{"formula": "bare TiN(100) versus amorphous SiO2 with 4.1 OH per nm²", "case": "initial uptake of MoOCl4 after the inhibitor trimethoxy(propyl)silane (100 Pa; a full layer wherever it stays), precursor at 10 Pa", "xc": "transition-state theory on optB88-vdW//r2SCAN+rVV10 (no better than guessing on published processes)", "remark": "r2SCAN+rVV10 missed its lab check on sticking probabilities; first steps on ideal surfaces, not a film's selectivity; one patch of a glass that a learned potential made; the slab has a lower form; this approach missed its lab check on selectivity; uptake on TiN(100) may be too high", "log10 of the uptake rate on TiN(100) over that on SiO2 (250 °C)": 17.4, "log10 of the uptake rate on TiN(100) over that on SiO2 (400 °C)": 14.6, "log10 of the uptake rate on TiN(100) over that on SiO2 (550 °C)": 2.4}